DFT results

[r²SCAN's bands fitted to HSE06's (with spin-orbit coupling)] ZnAs₂ [P2₁/c], temperature: 900, bands: hse06, carriers: electrons, doping: 19: band gap of the bands used, in HSE06 with spin-orbit coupling = 0.91 eV
[r²SCAN's bands fitted to HSE06's (with spin-orbit coupling)] cinnabar-type HgSe [P3221], temperature: 600, bands: hse06, carriers: electrons, doping: 19: band gap of the bands used, in HSE06 with spin-orbit coupling = 1.40 eV